Within HSE, In_i near the a-Al2O3/a-InGa3Zn2O8 interface (1.7 Å inward from interface 1 in amorphous InGa3Zn2O8, bonded to 5 O at q = +3 and to 3 O + 1 Zn at q = +1) (remark: one site in one model; shallow levels aren't counted; includes a wider rearrangement of the stack) is found to have a stable charge state at the a-InGa3Zn2O8 VBM of 3 e and a defect charge state with the Fermi level at the conduction band edge of amorphous InGa3Zn2O8 of 1 e.